| compound | space group | functional | offset of the smallest direct gap above the band gap from the HSE06 hybrid functional with spin-orbit interaction [eV] |
|---|---|---|---|
| orthorhombic SnBr2 | Pnma, #62 | HSE06 with spin-orbit coupling | 0.02 |